## SrAu2AgAl2 [P-3m1]
HSE06 results
calculated electronic band gap: 0.00 eV

## Bi3S3Se2 [I4/mmm]
rVV10 results
wavenumber of the lowest-lying optical phonon at the Brillouin zone centre (negative if imaginary): -106.4 1/cm

## HgZnTe2 [P-4m2], -3% biaxial strain in the (001) plane
r2SCAN results
calculated electronic band gap: 0.45 eV

## Rh2Cu3 [I4/mmm], at 4 GPa
PET-OMat-S (machine-learned potential) results
wavenumber of the lowest-lying optical phonon at the Brillouin zone centre (negative if imaginary): 97.93 1/cm

## L10 MnAl
rev-vdW-DF2 results
electronic DOS in a window of about ±0.2 eV centered on the Fermi energy: 0.558 states/eV per atom
average Fermi velocity: 4.535 10⁵ m/s
DOS spin polarization near E_F: -39.46 %
max. atomic spin moment m_s: 2.257 Bohr magnetons
measured: MnAl (τ, P4/mmm): ordered moment = 1.94 μB (for Mn)

## LaInF6 [Fm-3m], +2% biaxial strain in the (001) plane
HSE06 results
calculated electronic band gap: 8.00 eV

## Al4La [I4/mmm]
vdW-DF-C09 results
average volume per atom: 21.1 A^3/atom

## NaBTiO4 [I-4]
r2SCAN results
remark: doubtful
reciprocal of the direction-averaged inverse hole effective mass: 3.577 m0